Calculated properties

1. double perovskite CoIrLa2O6, (11-3) facet, terminated by O over 3 O: r2SCAN specific surface energy 1.31 J/m²
2. trigonal Ba2BrH3 (space group P-3m1), (0001) facet, terminated by half a layer of Br over Ba, from the bulk band edges: HSE06 valence band maximum below the vacuum level 5.26 eV
3. W3MoSe8 (space group P-6m2), (0001) surface, ending in Se over Mo and, on the other side, ending in Se over W, Se, Se, W, Se, Se and W: r²SCAN+rVV10 avg. surface energy γs 0.20 J/m², cleavage energy Ecl 24.8 meV Å⁻², half the trace of the mean surface stress tensor (tensile positive) 0.0 N/m
4. BaAgTeF (space group P4/nmm), (100) surface, ending in BaAgTeF over BaAgTeF: r²SCAN+rVV10 occupied surface-state energy relative to the VBM 0.34 eV, unoccupied surface-state depth (Ec − Ess) 0.12 eV, mean of the two principal surface stresses (tension positive) 0.0 N/m
5. NbCu$_{2}$KSe$_{4}$ (space group Ama2, orthorhombic), Cu-site Ho, Wyck. 4b, frac. coords. 0.25 0.39 0.25: r²SCAN+rVV10 with HSE06 band edges N_unpaired (excluding 4f, q = +2) 0.00, N_unpaired (excluding 4f, q = +1) 1, N_unpaired (excluding 4f, q = -1) 1
6. diamond-cubic Ge (space group Fd-3m), As on Ge's site next to N on Ge's site: HSE06 defect magnetic moment μ in the q = 0 state 0 μ_B
7. monoclinic Al2As4Ca3 (space group C2/c), Al_Ca center, site 4e at 0 0.1 0.25: r²SCAN with HSE06 band edges unpaired electron count at charge +1 0.00, unpaired electron count at charge 0 1, unpaired electron count at charge -1 0.00
8. CaNi12B6 (space group R-3m), (02-21) surface, ending in Ni2B over 2 Ni: r2SCAN work function Φ 4.90 eV
9. orthorhombic NdO9P3 (space group C2221), (001) facet, terminated by half a layer of O over O and PO3, from the bulk band edges: r2SCAN (remark: 4f levels left out) valence band maximum below the vacuum level 7.69 eV
10. monoclinic CaGeO5Si (space group C2/c), (011) facet, terminated by O over 2 O and CaO, from the bulk band edges: HSE06 electron affinity χ 2.43 eV
11. L10-ordered GaMn, dilute limit of Cu doping: r2SCAN (remark: it replaces Mn; with a chemical potential of -0.4 eV for the replaced atom) dissolution energy from the elemental solute 0.09 eV
12. cubic CCo3Sc (space group Pm-3m), (111) facet, terminated by half a layer of C over ScCo3: r2SCAN out-of-plane displacement of outer carbon atoms (positive away from the slab centre) -0.31 Å
13. tetragonal Au2Sn2Sr (space group P4/nmm), neutral V_Sn center, site 2b at 0.75 0.25 0.5, Sn-rich: r2SCAN formation energy 0.62 eV
14. BaAu2(SO4)4 (space group C2/m), (10-1) surface, ending in 2 O over 2 O and S2O2, from the bulk band edges: r2SCAN electron affinity χ 6.02 eV
15. Bi2Sb2GeTe7 (space group P-3m1), randomly substituted solid solution: HSE06 calculated bandgap 0.77 eV
16. trigonal As4CaMg5 (space group P-3m1), (10-10) facet, terminated by half a layer of CaMg over Mg2As2, from the bulk band edges: r2SCAN electron affinity χ 1.93 eV
17. trigonal InLiMo3O8 (space group P3m1), Tm_In center, in the growth that favours it most: r²SCAN with HSE06 band edges (remark: Its formation energy is below zero at every Fermi level, so either the crystal takes up this defect in bulk, or a competing phase that would limit it isn't listed) ΔEf(q = 0) with the Fermi energy at the VBM -0.39 eV
18. monoclinic O3SiV (space group C2/c), (110) facet, terminated by O over V: r²SCAN+U unoccupied surface-state depth (Ec − Ess) 1.04 eV, mean of the two principal surface stresses (tension positive) 1.3 N/m
19. m-O2Zr, La_Zr-F_O associate: r2SCAN energy of the lowest-lying structure found with net charge 0 and pair distance 4.91 Å, referenced to the closest pair 0.36 eV, energy of the lowest-lying structure found with net charge 0 and pair distance 5.02 Å, referenced to the closest pair 0.33 eV
20. ferroelectric orthorhombic HfO2, Si_Hf-Si_Hf associate: PBE0 (remark: the host may rearrange around Si_Hf–Si_Hf(+2)) (+/2+) CTL above the VBM 1.03 eV
21. triclinic C2H5KN3O4PS (space group P-1), neutral V_K center, K-rich: r²SCAN+rVV10 unrelaxed defect formation energy 5.55 eV, change in net magnetic moment 1 μ_B
22. tetragonal Bi2Pt4Sb2Ti3 (space group I-42m), (101) facet, terminated by Bi over Pt, from the bulk band edges: r2SCAN electron affinity χ 3.82 eV
23. rutile SnO2 (space group P42/mnm), Si on Sn's site, in the growth that favours it most: r²SCAN with HSE06 band edges ΔEf(q = +2) with the Fermi energy at the VBM 1.30 eV, ΔEf(q = 0) with the Fermi energy at the VBM 1.72 eV
24. orthorhombic CdS2Zn (space group Pmc21), V_Cd center, in the growth that favours it most: r²SCAN with HSE06 band edges (remark: further charges may be stable) ΔHf (EF = E_VBM + Eg/2) 1.74 eV
25. cubic antiperovskite BiCa3N, C_Bi center, in the growth that favours it most: r²SCAN with HSE06 band edges ΔEf(q = +1) with the Fermi energy at the VBM 3.46 eV, ΔEf(q = 0) with the Fermi energy at the VBM 3.44 eV, ΔEf(q = -1) with the Fermi energy at the VBM 3.74 eV
26. beta-Si3N4 (space group P63/m), (11-20) surface, ending in half a plane of N over Si: r2SCAN specific surface energy 2.17 J/m²; vs experiment: Si3N4 (phase not stated): mean surface energy 1.8 J/m² (clean powder)
27. Co3SnB (space group Pm-3m), (110) surface, ending in half a plane of Co over CoSnB: r2SCAN magnetization integrated within the sphere around each topmost Co atom 1.69 μ_B
28. monoclinic FeNbO4 (space group P2/c), (010) facet, terminated by 2 O over Fe: r²SCAN+U specific surface energy 0.86 J/m²
29. BaPtCl6 (space group C2/c), interstitial Cl: r²SCAN+rVV10 with HSE06 band edges (0/+) CTL above the VBM 1.77 eV, (0/+) CTL below the CBM 1.33 eV, (-/0) CTL above the VBM 2.14 eV, (-/0) CTL below the CBM 0.96 eV
30. Cr0.25Ni0.75O (space group Fm-3m), randomly substituted solid solution: r²SCAN+U (remark: The cell didn't keep the structure that is given, since it was strained by 4%, so its values are those of a distorted form) atomic volume 9.6 Å^3/atom
31. tetragonal Ir2Y3 (space group I4/mcm), (001) facet, terminated by half a layer of YIr over 4 Y: r2SCAN mean of the two principal surface stresses (tension positive) 0.5 N/m
32. tetragonal Ag2HgI4 (space group I-4), (102) facet, terminated by I over Ag2HgI2, from the bulk band edges: r²SCAN+rVV10 valence band maximum below the vacuum level 6.16 eV